Calculations on interstitial H in AsTe2 (C2) with the study of a defect (r²SCAN+rVV10, against HSE06's band edges) yield a defect formation energy E_f (EF at midgap, most favorable chemical potentials) of 1.47 eV.

With DFT (r2SCAN), we obtain for Na2Y14IrO14I19 (P-1) a mass density of 5.14 g/cm3 and a cohesion energy of 5.21 eV atom⁻¹.

Calculations on Ge2MoN4 (P2_1/m) with DFT (r2SCAN) yield a mass density of 5.44 g/cm3, an E_hull (compound itself excluded from the hull) of 278 meV/atom and a cohesion energy of 4.72 eV atom⁻¹.

With DFT (r2SCAN), we obtain for thallium indium diselenide (R-3m) a heat of formation of -0.7 eV atom⁻¹.

Calculations on Hf3TiWC4 (Cm) with DFT (r2SCAN) yield a volume per atom of 13 Å^3/atom.

Calculations on Ti4CuAu3 (Amm2) with DFT (r2SCAN) yield a heat of formation of -0.4 eV atom⁻¹.

With DFT (r2SCAN), we obtain for Ir3O6(O2) (P2_1/c) (remark: the magnetic order is undecided) a maximum atomic magnetic moment μ_max of 0.08 Bohr magnetons, a saturation magnetic polarisation Js of 0.01 T, an absolute value of the spin polarization at EF of 1 % and an E(lowest non-FM order) − E(FM) of 0.0 meV per magnetic atom.

Calculations on the (10-13) Lu2Mg3Pb3 surface (P6_3/mcm) with DFT (r2SCAN) yield a surface energy σ of 0.7 J m⁻².

Calculations on VSb (Cmcm) with r²SCAN, harmonic yield a softest optical mode frequency at the Γ point (r2SCAN, negative for an unstable mode) of 129 1/cm, a highest q = 0 phonon frequency from the analytic part of the r2SCAN dynamical matrix of 262 1/cm, a r2SCAN frequency of the softest cell-doubling mode (imaginary shown as negative) of 61 1/cm, a wavenumber of the largest imaginary mode at the r²SCAN level (written as negative, 0 if absent) of 0 1/cm, a max. phonon freq. (r2SCAN) of 271 1/cm and a r²SCAN mean phonon frequency of 168 1/cm.

Calculations on the (0 0 1) HfGeS surface (P4/nmm) (slab: large) with BEEF-vdW, on RPBE's structures yield a H adsorption energy (BEEF-vdW) of 0.57 eV.

With DFT (r2SCAN), we obtain for HgZn3S4 (I-42m) a calculated energy band gap of 1.7 eV.

Calculations on Cs2TeS2 (Cmc2_1) with hybrid DFT (HSE06) yield a calculated energy band gap of 2.1 eV.

With DFT-PBEsol, we obtain for CdTe2 (Pnnm) a mass density of 6.56 g/cm3 and a DOS at the Fermi level of 0.10 per eV per atom.

Calculations on Sr3B2N4 (Pm-3m) with hybrid DFT (HSE06) yield a calculated energy gap including spin-orbit interaction of 3.03 eV.

Calculations on RaSiSe3 (Pnma) with DFT (r2SCAN) yield a volume per atom of 30 Å^3/atom.

Calculations on Ti3Os2SnO (Fd-3m) with DFT (r2SCAN) yield a heat of formation of -1.0 eV atom⁻¹.

Calculations on C on the N site in GaAl3N4 (Pmn2_1) with r²SCAN+rVV10, against HSE06's band edges yield an acceptor level position above Ev of 1.80 eV, a deepest defect level measured from the nearest band edge of 1.80 eV, an acceptor-related photoluminescence band maximum ħω_max of 2.54 eV and a classical capture barrier of 2.46 eV.

With hybrid DFT (HSE06), we obtain for Sr4Sm4Ga3AlO16 (P4mm) (remark: 4f levels left out) a calculated energy band gap of 3.4 eV.

Calculations on LaY8Mn7O24 (P-1) with r²SCAN+U yield a volume per atom of 12 Å^3/atom.

Calculations on Zr12As13 (P-3m1) with DFT (r2SCAN) yield a volume per atom of 21 Å^3/atom.

Calculations on the (1 1 0) Pt4Be surface (I4/m) with DFT (r2SCAN) yield a vacuum work function of 5.4 eV.

With DFT (r2SCAN), we obtain for the (3 0 1) CaCu3Co4O12 surface (Im-3) a surface energy σ of 1.4 J m⁻².

With hybrid DFT (HSE06), we obtain for MoPoO5 (P-1) a calculated minimum direct energy gap of 3.85 eV and a calculated energy gap including spin-orbit interaction of 3.31 eV.

Calculations on the (3 2 1) Co4GaAl3 surface (Im-3m) with DFT (r2SCAN) yield a surface energy σ of 2.5 J m⁻².